Simulation summary

Q: What does DFT-PBEsol give for monoclinic Ti4Ga2Sn5Ge in Cm, no. 8?
A: The density of states within about 0.4 eV of the Fermi level is 0.432 states/eV per atom.